Computed values

I41md NbP(103) on C2/c MgGeO3(110) by r2SCAN+rVV10 (remark: this method failed a lab check: work of separation) -> work of separation 0.59 J m⁻²